Crystal  System  Theory  Remark  net growth per cycle (GPC) of Ru at 300 °C [atoms/nm²]
thermal ALD of Ru on Ru(10-11) from Ru(dmpd)2, then NH3  doses: 10 Pa for 2 s then 100 Pa for 10 s, with 5 s purges, dmpd: 2,4-dimethylpentadienyl  a mean-field microkinetic model on r2SCAN+rVV10//rev-vdW-DF2 (worse than guessing on published processes)  this model missed its lab check; the model has no sink for the precursor's carbon, so any that stays limits growth; self-limited growth, with solid C favoured  0.22